DFT results

With r2SCAN, we obtain for Y2ScIr2 (C2/m) a bulk modulus of 106 GPa.

Calculations on orthorhombic Be₂Te₇Cl₆ (No. 58) with r2SCAN+rVV10 yield a distance to the next valence band of 0.00 eV.

With r2SCAN+rVV10 shifted to the HSE06 gap, we obtain for monoclinic SnMgCa₂Cl₈ (No. 10) an onset of direct absorption at 1 per μm of 4.45 eV, a computed onset above band gap of 0.38 eV, an onset of direct absorption at 10 per μm of 4.63 eV, a direct absorption at 589 nm of 0.00 per μm and an efficiency of an ideal solar cell 0.5 μm thick by direct absorption of 0.0 %.

With r2SCAN+rVV10, we obtain for monoclinic PaCe₂Cs₂S₆ (No. 12) a field gradient Vzz (Cs) of -11.4 ×10²¹ V/m², a field gradient's asymmetry (Cs) of 0.11, a quadrupole coupling size (Cs) of 0.947 MHz and a highest NQR line (Cs) of 0.203 MHz.

Calculations on tetragonal FeMnI₄ (No. 112) with r2SCAN+U+rVV10 yield a field gradient Vzz (I) of -27.6 ×10²¹ V/m², a field gradient's asymmetry (I) of 0.76, a quadrupole coupling size (I) of 460 MHz and a highest NQR line (I) of 127 MHz.

Calculations on orthorhombic YbNaSiO₄ (No. 62) with r2SCAN yield a site moments (Yb) of 0.95 μB.

Calculations on monoclinic Li₃NbO₄ (lithium orthoniobate) (No. 13) with GW (G0W0 from r2SCAN) yield a computed band gap of 6.26 eV.

Calculations on La4Sb2O (I4/mmm) with r2SCAN+rVV10 yield a reflectance (450 nm) of 29 %, a reflectance (550 nm) of 35 %, a reflectance (633 nm) of 35 % and a reflectance (650 nm) of 35 %.

Calculations on triclinic V₁₃BaO₁₈ (No. 2) with HSE06 yield a computed least direct gap of 1.44 eV.

With r2SCAN, we obtain for rhombohedral InAg₂PtSc₄ (No. 166) a field gradient Vzz (Ag) of 0.41 ×10²¹ V/m², a field gradient's asymmetry (Ag) of 0.00, a field gradient Vzz (In) of -4.53 ×10²¹ V/m², a field gradient's asymmetry (In) of 0.00, a quadrupole coupling size (In) of 84.6 MHz and a highest NQR line (In) of 14.1 MHz.

Calculations on monoclinic Bi₆AgBa₃Se₁₃ (No. 11) with r2SCAN+rVV10 yield a magnetisation of 0.016 T and a spin polarisation at Fermi level of -46 %.

With r2SCAN, we obtain for orthorhombic Cu₂YGe (No. 63) an interband ε2 (0.5 eV) of 36, an interband ε2 (0.75 eV) of 25, an interband ε2 (1 eV) of 15, an interband ε2 (1.25 eV) of 13, an interband ε2 (1.5 eV) of 14 and an interband ε2 (2 eV) of 20.